Relaxed structures from a DFT study of interstitial H at the Ga core of the Lomer edge dislocation in GaP (F-43m)

They can include metastable forms and reference structures, such as a clean host or a free molecule. Learned potentials proposed many of the starting structures, and made any amorphous part.

The defect in the dipole's cell (Ga280HP280, charge +1), relaxed in r2SCAN:
561
Lattice="19.1433 -19.3605 -1.9294 19.1434 19.3605 1.9258 0 0 15.4207" pbc="T T T"
Ga 19.154 -17.304 -0.002
P 17.355 -15.867 -0.002
P 21.167 -15.919 -0.001
Ga 19.646 -11.769 0
Ga 23.477 -11.798 0.005
Ga 15.902 -11.668 -0.001
Ga 12.142 -11.503 -0.001
P 21.582 -10.384 0.001
P 25.474 -10.444 0.005
P 14.073 -10.257 -0.001
P 17.813 -10.334 0
P 10.205 -10.249 -0.001
Ga 8.293 -6.41 0
Ga 12.118 -6.414 -0.001
Ga 15.877 -6.315 0.001
Ga 19.605 -6.232 0
Ga 23.457 -6.212 -0.001
Ga 27.383 -6.129 -0.001
Ga 31.322 -6.129 -0.002
P 10.207 -5.156 0.001
P 6.46 -5.016 -0.002
P 13.959 -5.029 0.002
P 17.672 -4.855 0.003
P 21.478 -4.834 -0.001
P 25.362 -4.775 -0.002
P 33.343 -4.774 -0.003
P 29.352 -4.66 -0.003
Ga 8.992 -1.165 -0.013
Ga 11.423 -1.203 -0.017
Ga 15.195 -0.871 0.031
Ga 5.291 -0.799 0.004
Ga 1.446 -0.72 0.001
Ga 18.992 -0.734 0.002
Ga 22.855 -0.678 -0.001
Ga 35.857 -0.673 -0.003
Ga 26.793 -0.578 -0.002
Ga 31.915 -0.576 -0.003
P 13.095 0.424 0.075
P 18.778 -18.649 1.926
Ga 21.386 -14.552 1.926
Ga 17.576 -14.507 1.926
P 23.397 -13.2 1.926
P 19.535 -13.138 1.926
P 15.831 -12.992 1.926
Ga 10.205 -8.96 1.927
Ga 14.065 -8.966 1.927
Ga 17.822 -8.997 1.928
Ga 21.597 -8.999 1.929
Ga 25.48 -9.018 1.932
P 8.272 -7.697 1.928
P 12.139 -7.7 1.928
P 15.946 -7.626 1.929
P 19.691 -7.594 1.929
P 23.528 -7.611 1.929
P 27.418 -7.566 1.926
Ga 10.206 -3.872 1.924
Ga 6.578 -3.704 1.922
Ga 13.837 -3.721 1.927
Ga 17.498 -3.511 1.936
Ga 21.304 -3.46 1.927
Ga 25.235 -3.376 1.926
Ga 33.474 -3.376 1.925
Ga 29.355 -3.226 1.925
P 8.454 -2.41 1.916
P 11.968 -2.421 1.925
P 4.906 -2.131 1.931
P 19.304 -2.077 1.931
P 23.158 -2.038 1.927
P 35.549 -2.036 1.925
P 27.16 -1.93 1.926
P 31.547 -1.93 1.925
Ga 7.822 1.829 1.927
Ga 12.586 1.855 1.941
Ga 3.86 2.009 1.928
Ga 16.56 2.003 1.93
Ga 20.407 2.055 1.926
Ga 24.184 2.118 1.926
Ga 34.519 2.118 1.924
Ga 27.702 2.576 1.925
Ga 30.999 2.576 1.925
P 10.201 2.978 1.922
P 5.966 3.333 1.93
P 14.451 3.33 1.936
P 18.39 3.44 1.928
P 22.202 3.494 1.926
P 25.76 3.774 1.925
P 32.94 3.774 1.925
P 29.35 4.123 1.925
Ga 8.243 7.443 1.947
Ga 12.142 7.414 1.928
Ga 16.069 7.561 1.93
Ga 19.907 7.593 1.928
Ga 23.652 7.695 1.926
Ga 27.411 7.858 1.926
P 10.202 8.88 1.927
P 14.063 8.898 1.925
P 17.968 8.973 1.927
P 21.741 9.029 1.926
P 25.481 9.106 1.926
Ga 16.104 13.149 1.926
Ga 19.961 13.138 1.926
Ga 23.686 13.057 1.925
P 18.083 14.53 1.926
P 21.895 14.519 1.926
P 15.53 -2.168 1.96
Ga 19.16 -17.303 3.853
P 17.358 -15.867 3.853
P 21.174 -15.919 3.853
Ga 19.651 -11.772 3.853
Ga 23.488 -11.805 3.852
Ga 15.903 -11.668 3.854
Ga 12.142 -11.504 3.854
P 25.489 -10.458 3.852
P 21.59 -10.391 3.852
P 10.205 -10.25 3.854
P 14.073 -10.258 3.854
P 17.816 -10.336 3.854
Ga 8.294 -6.406 3.854
Ga 12.114 -6.41 3.854
Ga 15.87 -6.311 3.855
Ga 19.601 -6.23 3.857
Ga 23.453 -6.207 3.853
Ga 27.383 -6.128 3.853
Ga 31.322 -6.129 3.852
P 10.206 -5.149 3.853
P 6.461 -5.013 3.851
P 13.953 -5.024 3.856
P 17.667 -4.854 3.863
P 21.474 -4.831 3.855
P 25.361 -4.774 3.853
P 33.343 -4.774 3.852
P 29.353 -4.659 3.853
Ga 8.991 -1.182 3.853
Ga 11.413 -1.184 3.853
Ga 5.309 -0.792 3.856
Ga 15.101 -0.792 3.859
Ga 1.456 -0.718 3.855
Ga 18.962 -0.721 3.854
Ga 22.842 -0.674 3.853
Ga 35.862 -0.672 3.852
Ga 26.788 -0.577 3.853
Ga 31.916 -0.576 3.852
P 7.414 0.516 3.856
P 12.991 0.515 3.855
P 3.506 0.665 3.856
P 16.906 0.661 3.857
P 20.78 0.71 3.854
P 24.663 0.785 3.854
P 34.039 0.785 3.852
P 28.23 1.296 3.852
P 30.47 1.295 3.852
Ga 10.205 4.453 3.858
Ga 6.14 4.718 3.857
Ga 14.269 4.722 3.863
Ga 18.17 4.81 3.856
Ga 21.981 4.855 3.854
Ga 25.66 5.096 3.853
Ga 33.038 5.095 3.852
Ga 29.349 5.369 3.852
P 8.241 5.969 3.853
P 12.167 5.966 3.854
P 16.158 6.16 3.855
P 20.02 6.223 3.854
P 23.724 6.37 3.853
P 27.417 6.576 3.853
P 31.281 6.575 3.852
Ga 10.208 10.326 3.856
Ga 14.071 10.333 3.854
Ga 17.96 10.363 3.855
Ga 21.736 10.369 3.853
Ga 25.49 10.398 3.853
P 16.025 11.743 3.853
P 23.612 11.742 3.853
P 12.14 11.793 3.854
P 19.866 11.771 3.854
Ga 18.263 15.904 3.854
Ga 22.081 15.874 3.855
P 20.262 17.292 3.855
P 18.777 -18.649 5.78
Ga 21.386 -14.553 5.779
Ga 17.576 -14.507 5.78
P 23.397 -13.201 5.779
P 19.535 -13.139 5.78
P 15.831 -12.992 5.781
Ga 10.203 -8.96 5.781
Ga 14.062 -8.965 5.781
Ga 17.82 -8.997 5.78
Ga 21.598 -9.001 5.778
Ga 25.48 -9.019 5.773
P 8.272 -7.695 5.782
P 12.136 -7.699 5.781
P 15.943 -7.625 5.781
P 19.692 -7.598 5.779
P 23.528 -7.612 5.777
P 27.418 -7.567 5.779
Ga 10.206 -3.872 5.782
Ga 6.574 -3.71 5.782
Ga 13.835 -3.714 5.782
Ga 17.474 -3.487 5.781
Ga 21.295 -3.457 5.781
Ga 25.231 -3.375 5.78
Ga 33.474 -3.375 5.78
Ga 29.354 -3.226 5.78
P 8.449 -2.419 5.782
P 11.965 -2.419 5.782
P 4.91 -2.128 5.782
P 15.5 -2.132 5.781
P 19.292 -2.07 5.781
P 23.151 -2.036 5.78
P 35.551 -2.035 5.779
P 27.157 -1.929 5.78
P 31.547 -1.929 5.78
Ga 7.844 1.834 5.782
Ga 12.554 1.839 5.781
Ga 3.872 2.012 5.782
Ga 16.539 2.014 5.781
Ga 20.398 2.057 5.781
Ga 24.18 2.119 5.781
Ga 34.521 2.119 5.779
Ga 27.701 2.576 5.78
Ga 30.999 2.576 5.78
P 10.204 2.982 5.782
P 5.979 3.332 5.782
P 14.43 3.328 5.782
P 18.381 3.44 5.781
P 22.198 3.493 5.781
P 25.759 3.774 5.78
P 32.941 3.773 5.78
P 29.35 4.122 5.78
Ga 8.265 7.415 5.782
Ga 12.145 7.417 5.782
Ga 16.069 7.558 5.781
Ga 19.907 7.592 5.781
Ga 23.652 7.695 5.78
Ga 27.411 7.857 5.78
P 10.206 8.878 5.782
P 14.066 8.899 5.781
P 17.967 8.972 5.781
P 21.74 9.029 5.781
P 25.481 9.105 5.781
Ga 16.104 13.148 5.782
Ga 19.961 13.139 5.781
Ga 23.688 13.058 5.779
P 18.083 14.53 5.782
P 21.895 14.52 5.782
Ga 19.154 -17.304 7.708
P 17.355 -15.867 7.708
P 21.167 -15.919 7.707
Ga 19.646 -11.77 7.706
Ga 23.478 -11.799 7.701
Ga 15.901 -11.668 7.708
Ga 12.141 -11.504 7.708
P 21.583 -10.386 7.705
P 25.474 -10.444 7.699
P 14.072 -10.257 7.708
P 17.813 -10.335 7.707
P 10.204 -10.25 7.709
Ga 8.294 -6.406 7.71
Ga 12.114 -6.411 7.708
Ga 15.871 -6.312 7.707
Ga 19.602 -6.231 7.704
Ga 23.455 -6.211 7.705
Ga 27.382 -6.129 7.706
Ga 31.321 -6.129 7.707
P 10.206 -5.149 7.71
P 6.46 -5.013 7.712
P 13.953 -5.024 7.707
P 17.668 -4.855 7.699
P 21.476 -4.833 7.706
P 25.36 -4.775 7.706
P 33.343 -4.775 7.707
P 29.352 -4.66 7.707
Ga 8.991 -1.182 7.711
Ga 11.413 -1.184 7.71
Ga 5.309 -0.792 7.709
Ga 15.101 -0.792 7.703
Ga 1.456 -0.717 7.71
Ga 18.962 -0.722 7.707
Ga 22.842 -0.674 7.708
Ga 35.862 -0.672 7.707
Ga 26.788 -0.577 7.707
Ga 31.916 -0.576 7.707
P 7.414 0.516 7.708
P 12.991 0.515 7.708
P 3.506 0.665 7.709
P 16.907 0.661 7.705
P 20.78 0.71 7.707
P 24.663 0.785 7.708
P 34.039 0.785 7.706
P 28.23 1.296 7.707
P 30.47 1.295 7.707
Ga 10.205 4.453 7.705
Ga 6.14 4.718 7.707
Ga 14.269 4.722 7.7
Ga 18.17 4.81 7.707
Ga 21.981 4.855 7.708
Ga 25.66 5.096 7.707
Ga 33.038 5.095 7.707
Ga 29.349 5.369 7.707
P 8.241 5.969 7.71
P 12.167 5.965 7.709
P 16.158 6.16 7.708
P 20.02 6.223 7.708
P 23.724 6.37 7.708
P 27.417 6.575 7.707
P 31.281 6.575 7.707
Ga 10.208 10.326 7.708
Ga 14.071 10.333 7.709
Ga 17.96 10.363 7.708
Ga 21.737 10.37 7.707
Ga 25.49 10.4 7.707
P 16.025 11.743 7.709
P 23.613 11.744 7.708
P 12.14 11.793 7.709
P 19.866 11.77 7.708
Ga 18.265 15.905 7.709
Ga 22.085 15.877 7.708
P 20.265 17.293 7.708
P 18.768 -18.651 9.635
Ga 21.369 -14.552 9.633
Ga 17.568 -14.507 9.635
P 23.374 -13.188 9.63
P 19.525 -13.134 9.634
P 15.827 -12.99 9.636
Ga 10.204 -8.96 9.636
Ga 14.064 -8.966 9.635
Ga 17.821 -8.998 9.635
Ga 21.597 -9 9.633
Ga 25.479 -9.02 9.632
Ga 29.348 -9.033 9.633
P 8.272 -7.698 9.636
P 12.139 -7.701 9.635
P 15.945 -7.626 9.634
P 19.691 -7.595 9.633
P 23.528 -7.613 9.634
P 27.416 -7.566 9.634
Ga 10.206 -3.872 9.639
Ga 6.578 -3.705 9.641
Ga 13.838 -3.722 9.635
Ga 17.498 -3.511 9.625
Ga 21.304 -3.462 9.633
Ga 25.235 -3.377 9.634
Ga 33.473 -3.376 9.634
Ga 29.354 -3.227 9.634
P 8.454 -2.41 9.647
P 11.968 -2.422 9.638
P 15.53 -2.168 9.602
P 4.906 -2.131 9.634
P 19.305 -2.078 9.63
P 23.158 -2.038 9.634
P 35.549 -2.036 9.634
P 27.16 -1.93 9.634
P 31.546 -1.93 9.634
Ga 7.822 1.829 9.636
Ga 12.586 1.854 9.622
Ga 3.86 2.009 9.637
Ga 16.56 2.003 9.631
Ga 20.407 2.055 9.635
Ga 24.184 2.118 9.636
Ga 34.519 2.118 9.634
Ga 27.701 2.576 9.635
Ga 30.999 2.576 9.635
P 10.201 2.978 9.641
P 5.966 3.333 9.634
P 14.451 3.33 9.627
P 18.39 3.44 9.635
P 22.202 3.494 9.635
P 25.76 3.774 9.635
P 32.94 3.774 9.634
P 29.35 4.123 9.635
Ga 8.243 7.443 9.617
Ga 12.142 7.413 9.635
Ga 16.069 7.561 9.633
Ga 19.908 7.594 9.634
Ga 23.652 7.696 9.634
Ga 27.411 7.858 9.635
P 10.202 8.879 9.636
P 14.063 8.898 9.638
P 17.968 8.973 9.636
P 21.741 9.03 9.635
P 25.481 9.106 9.634
Ga 16.104 13.149 9.636
Ga 19.961 13.138 9.636
Ga 23.687 13.058 9.637
P 18.083 14.53 9.636
P 21.895 14.519 9.635
Ga 15.195 -0.871 11.531
P 13.095 0.424 11.488
Ga 10.123 4.527 11.486
Ga 14.274 4.723 11.53
P 8.19 6.012 11.544
Ga 19.131 -17.305 11.564
P 17.34 -15.865 11.563
P 21.125 -15.911 11.563
Ga 19.645 -11.77 11.563
Ga 23.477 -11.8 11.563
Ga 15.901 -11.668 11.564
Ga 12.142 -11.503 11.564
P 21.583 -10.386 11.563
P 25.476 -10.449 11.563
P 14.072 -10.257 11.564
P 17.813 -10.334 11.563
P 10.205 -10.249 11.564
Ga 8.293 -6.41 11.564
Ga 12.118 -6.414 11.564
Ga 15.877 -6.315 11.562
Ga 19.605 -6.232 11.562
Ga 23.457 -6.212 11.562
Ga 27.383 -6.129 11.562
Ga 31.321 -6.129 11.562
P 10.207 -5.156 11.563
P 6.46 -5.016 11.566
P 13.959 -5.029 11.561
P 17.671 -4.855 11.559
P 21.478 -4.834 11.562
P 25.361 -4.775 11.562
P 33.343 -4.774 11.562
P 29.352 -4.66 11.562
Ga 8.992 -1.165 11.576
Ga 11.423 -1.203 11.581
Ga 5.291 -0.799 11.56
Ga 1.446 -0.72 11.564
Ga 18.993 -0.735 11.559
Ga 22.855 -0.678 11.562
Ga 35.857 -0.673 11.561
Ga 26.793 -0.578 11.562
Ga 31.914 -0.577 11.562
P 7.382 0.51 11.561
P 16.947 0.645 11.553
P 3.49 0.661 11.563
P 20.801 0.706 11.56
P 24.672 0.784 11.562
P 34.035 0.784 11.561
P 28.232 1.295 11.562
P 30.471 1.295 11.562
Ga 6.1 4.725 11.551
Ga 18.177 4.81 11.557
Ga 21.985 4.854 11.562
Ga 25.662 5.096 11.562
Ga 33.035 5.095 11.562
Ga 29.348 5.37 11.562
P 12.153 5.955 11.571
P 16.159 6.163 11.562
P 20.024 6.226 11.562
P 23.726 6.372 11.562
P 27.417 6.577 11.562
P 31.279 6.576 11.562
Ga 14.07 10.334 11.564
Ga 17.959 10.362 11.564
Ga 21.735 10.369 11.563
Ga 25.489 10.398 11.563
P 16.024 11.743 11.564
P 23.611 11.742 11.564
P 12.138 11.793 11.564
P 19.866 11.77 11.564
Ga 18.263 15.904 11.563
Ga 22.081 15.874 11.562
P 20.262 17.292 11.562
P 18.768 -18.651 13.492
Ga 21.369 -14.551 13.493
Ga 17.568 -14.507 13.491
P 23.373 -13.187 13.496
P 19.525 -13.134 13.493
P 15.827 -12.99 13.492
Ga 10.205 -8.96 13.492
Ga 14.065 -8.966 13.492
Ga 17.822 -8.997 13.492
Ga 21.597 -9 13.492
Ga 25.48 -9.02 13.493
Ga 29.348 -9.033 13.492
P 8.272 -7.698 13.492
P 12.14 -7.701 13.492
P 15.946 -7.625 13.492
P 19.692 -7.595 13.491
P 23.529 -7.613 13.491
P 27.417 -7.566 13.491
Ga 10.206 -3.884 13.492
Ga 6.575 -3.707 13.492
Ga 13.853 -3.733 13.492
Ga 17.501 -3.512 13.491
Ga 21.308 -3.463 13.491
Ga 25.236 -3.378 13.49
Ga 33.473 -3.376 13.49
Ga 29.355 -3.227 13.49
P 8.457 -2.42 13.492
P 11.977 -2.443 13.492
P 15.534 -2.165 13.491
P 4.905 -2.131 13.493
P 19.309 -2.079 13.491
P 23.161 -2.039 13.491
P 35.548 -2.036 13.49
P 27.161 -1.931 13.49
P 31.546 -1.93 13.49
Ga 13.309 1.507 13.492
Ga 7.62 1.847 13.492
Ga 3.797 2.011 13.493
Ga 16.679 1.983 13.491
Ga 20.444 2.049 13.491
Ga 24.197 2.116 13.491
Ga 34.51 2.118 13.489
H 10.742 2.229 13.49
Ga 27.706 2.576 13.49
Ga 30.998 2.576 13.49
P 9.715 3.218 13.492
P 5.844 3.367 13.492
P 14.604 3.383 13.492
P 18.453 3.454 13.491
P 22.224 3.497 13.491
P 25.767 3.776 13.49
P 32.936 3.775 13.49
P 29.351 4.124 13.49
Ga 8.249 7.438 13.492
Ga 12.137 7.418 13.492
Ga 16.065 7.56 13.492
Ga 19.906 7.592 13.491
Ga 23.652 7.695 13.491
Ga 27.411 7.858 13.49
P 10.201 8.881 13.492
P 14.061 8.898 13.492
P 17.965 8.971 13.492
P 21.739 9.029 13.491
P 25.481 9.105 13.491
Ga 16.104 13.149 13.492
Ga 19.96 13.138 13.491
Ga 23.686 13.057 13.491
P 18.083 14.53 13.491
P 21.894 14.519 13.491
P 7.383 0.51 15.423
P 16.947 0.645 15.43
P 3.49 0.661 15.423
P 20.801 0.706 15.421
P 24.672 0.784 15.42
P 34.035 0.784 15.418
P 28.232 1.296 15.418
P 30.471 1.295 15.418
Ga 6.1 4.726 15.433
Ga 18.177 4.81 15.425
Ga 21.985 4.854 15.42
Ga 25.662 5.096 15.419
Ga 33.035 5.095 15.418
Ga 29.349 5.37 15.418
P 8.19 6.012 15.44
P 12.153 5.955 15.413
P 16.159 6.163 15.421
P 20.024 6.226 15.421
P 23.725 6.371 15.419
P 27.417 6.577 15.419
P 31.279 6.576 15.418
Ga 14.07 10.334 15.42
Ga 17.959 10.362 15.419
Ga 21.735 10.368 15.419
Ga 25.489 10.398 15.418
P 16.024 11.743 15.419
P 23.611 11.741 15.418
P 12.138 11.793 15.42
P 19.865 11.77 15.419
Ga 18.262 15.904 15.419
Ga 22.081 15.874 15.419
P 20.261 17.292 15.419
Ga 10.124 4.527 15.498
Ga 14.274 4.723 15.454
